First-principles data

Formula & Space group & System & Method & Result \\
\hline
ordered Mg0.5Zn0.5O & #141 & - & DFT-r2SCAN & density 5.29 g cm⁻³; decomposition energy ΔEd (compound minus competing phases) 45 meV/atom \\
Pt2InGa & P21/m & - & DFT-r2SCAN & formation energy -0.68 eV atom⁻¹ \\
PaGe2 & Cmcm & - & DFT-r2SCAN & density 9.77 g cm⁻³; decomposition energy ΔEd (compound minus competing phases) 44 meV/atom; atomization energy per atom 5.12 eV atom⁻¹; density of states at the Fermi level 0.89 per eV per atom \\
Nb2Mo2O11 & #18 & - & DFT-r2SCAN & shear modulus μ 55 GPa; elastic modulus 145 GPa \\
Na2Cu2MgZnTe4 & #6 & - & HSE06 with spin-orbit coupling & offset of the lowest direct bandgap above the fundamental bandgap (HSE06 hybrid functional with spin–orbit interaction) 0.00 eV; Eg(HSE06) − Eg(HSE06+SOC) 0.17 eV \\
Li7O3F & #164 & - & DFT-r2SCAN & formation energy -2.18 eV atom⁻¹ \\
Rb2Na12Sr3Te10 & #166 & - & vdW-DF-cx & density 3.51 g cm⁻³ \\
In31NbSe32 & R3m & (10-14) surface & r2SCAN+rVV10 & surface energy 0.42 J m⁻² \\